Crystal & Space group & Case & Functional & Result \\
\hline
Cs$_{2}$F$_{7}$I & C2/c, no. 15 & - & r²SCAN shifted to the HSE06 gap & n(0) 1.65; optical permittivity ε$_{opt}$ 2.71; n(589 nm) 1.67; long-wavelength birefringence 0.043; optical anisotropy Δn (589 nm) 0.040; Abbe number V$_{d}$ 33 \\
FeRh5Ir2 & I4/mmm & 193Ir Mössbauer spectrum & r²SCAN & isomer shift (IS) at the Ir site relative to Ir metal 0.58 mm/s \\
B$_{4}$InIr$_{4}$ & P4$_{2}$/n, no. 86 & 193Ir Mössbauer effect & r²SCAN & isomer shift (IS) at the Ir site relative to Ir metal -0.18 mm/s \\
AgBa$_{2}$FO$_{2}$ & R$\bar{3}$m, no. 166 & - & r²SCAN & in-plane (ab) hole effective mass 5.3 mₑ; effective mass of holes in the c direction 18 mₑ \\
Ba$_{2}$F$_{2}$OSe$_{2}$V$_{2}$ & I4/mmm, no. 139 & - & r²SCAN & magnetization M 0.0 μB per atom \\
CaPd2In2 & P21/m & - & r²SCAN & Pd–In nearest-neighbor distance 2.62 Å; Ca–Pd nearest-neighbor distance 3.02 Å \\
Na$_{2}$Se$_{4}$TiU & P2/m, no. 10 & - & r²SCAN & magnetization M 0.5 μB per atom \\
Ag$_{4}$Pd$_{2}$Sr$_{3}$ & C2/m, no. 12 & - & r²SCAN & enthalpy of formation -0.4 eV per atom \\
orthorhombic MnP & Pnma & - & r²SCAN & N(E$_{F}$) 0.47 per eV per atom \\
Ba4CaHf3O12 & Im-3m & - & r²SCAN & mean atomic volume 15 Å3/atom \\
C$_{3}$Hf$_{2}$Mo & P$\bar{3}$m1, no. 164 & - & r²SCAN & EFG tensor eigenvalue V$_{zz}$ for Hf 3.98 ×10²¹ V/m²; EFG asymmetry parameter η at the Hf site 0.00; abs(C$_{Q}$) for Hf 324 MHz; highest nuclear quadrupole resonance frequency of hafnium 69.5 MHz; EFG tensor eigenvalue V$_{zz}$ for Mo -7.24 ×10²¹ V/m²; EFG asymmetry parameter η at the Mo site 0.00 \\
LaSb$_{2}$Zn$_{2}$ & P$\bar{3}$m1, no. 164 & 121Sb Mössbauer effect & r²SCAN+rVV10 & isomeric shift of Sb referred to InSb 1.03 mm/s; Mössbauer quadrupole coupling of antimony 4.78 mm/s; EFG tensor eigenvalue V$_{zz}$ for Sb -10.9 ×10²¹ V/m²; EFG asymmetry parameter η at the Sb site 0.00 \\
Mn$_{9}$ScTa$_{2}$ & R$\bar{3}$m, no. 166 & - & r²SCAN & first-neighbor distance r(Mn–Mn) 2.44 Å; Ta–Mn nearest-neighbor distance 2.85 Å; Sc–Mn nearest-neighbor distance 2.90 Å \\
Cr$_{2}$Ir$_{3}$V & Cmmm, no. 65 & - & r²SCAN & mean atomic volume 14 Å3/atom \\
IInS & P2$_{1}$/c, no. 14 & - & r²SCAN+rVV10 & calculated E$_{gap}$ 2.4 eV \\
Al$_{3}$La$_{2}$PdPt$_{4}$ & P$\bar{4}$m2, no. 115 & - & r²SCAN & electron occupation of the 5d subshell per lanthanum atom 2.1; centroid of the occupied La 5d PDOS (E$_{F}$ = 0) -2.91 eV; electron occupation of the 4f subshell per lanthanum atom 0.2; centroid of the occupied La 4f PDOS (E$_{F}$ = 0) -2.29 eV; electron occupation of the 4d subshell per palladium atom 9.3; centroid of the occupied Pd 4d PDOS (E$_{F}$ = 0) -2.90 eV \\
NiIr2 & P-3m1 & - & r²SCAN & reflectivity for light of wavelength 450 nm 71 %; reflectivity for light of wavelength 550 nm 72 %; reflectivity for light of wavelength 633 nm 76 %; reflectivity for light of wavelength 650 nm 77 % \\
Nb$_{4}$O$_{15}$Sr$_{5}$ & P$\bar{3}$c1, no. 165 & - & r²SCAN shifted to the HSE06 gap & ordinary-ray index of refraction at a wavelength of 589 nm 2.19; RI at 589 nm (along c) 2.07 \\
F$_{9}$Na$_{2}$Nb$_{3}$ & C2/m, no. 12 & - & r²SCAN & enthalpy of formation -3.0 eV per atom \\
NaLiCO3 & P-62m & - & r²SCAN & in-plane (ab) electron effective mass 0.70 mₑ; electron effective mass along c 0.59 mₑ \\
Li$_{4}$Se$_{4}$Sn & Pnma, no. 62 & - & r²SCAN & EFG tensor eigenvalue V$_{zz}$ for Sn 4.31 ×10²¹ V/m²; EFG asymmetry parameter η at the Sn site 0.07 \\
CaIn$_{6}$Ni & P4/mmm, no. 123 & - & r²SCAN & shear modulus μ 24.8 GPa; Young modulus 64.8 GPa; Poisson's ratio 0.31; density 6.74 g cm⁻³; modulus of hydrostatic compression 56.3 GPa; universal anisotropy factor A$_{U}$ 0.08 \\
Cs$_{3}$I$_{4}$Re$_{3}$S$_{4}$ & Fm$\bar{3}$m, no. 225 & - & r²SCAN+rVV10 & enthalpy of formation -1.1 eV per atom \\
Ba$_{2}$CuIn$_{6}$Ni & R$\bar{3}$m, no. 166 & - & r²SCAN & reflectivity for light of wavelength 450 nm 60 %; reflectivity for light of wavelength 550 nm 64 %; reflectivity for light of wavelength 633 nm 70 %; reflectivity for light of wavelength 650 nm 70 % \\